At the r2SCAN level, TaFeCo2As2 in No. 26 shows a magnetic moment of 0.8 μB/atom.

According to HSE06, the (001) surface of MnAl2Ge in Cmcm (15.7 Å film) has a magnetic moment of 0.5 μB/atom.

According to r2SCAN, a (10-10) slab of Rh5Co in No. 164 (6.9 Å thick film) (remark: doubtful) has a magnetic moment of 0.5 μB/atom.

According to PBEsol+SOC, Sc2IrCo in No. 225 has a magnetic moment of 0.1 μB/atom.

According to HSE06, a (1 0 0) slab of RbNa2NiO2 in No. 139 (4.6 Å thick film) has a magnetic moment of 0.2 μB/atom.

At the r2SCAN level, a (11-20) slab of CoPdNi5 in No. 160 (6.3 Å thick film) shows a magnetic moment of 0.9 μB/atom.

According to r2SCAN, MnGa3 in No. 69 has a magnetic moment of 0.8 μB/atom.

According to HSE06, the (110) surface of Rh2NiSn in Fm-3m (4.3 Å film) has a magnetic moment of 0.6 μB/atom.